Computed values

According to r2SCAN+rVV10, HfAuAl (P6_3/mmc) has a volume of 17.7 Å3/atom.
At the r²SCAN level, Th2Ir3Al9 (Cmcm) shows a volume of 17.1 Å3/atom.
According to r²SCAN, K3Tl3As2 (Cmmm) has a volume of 35.4 Å3/atom.
At the r2SCAN+rVV10 level, CsInBi (P4/nmm) shows a volume of 41.9 Å3/atom.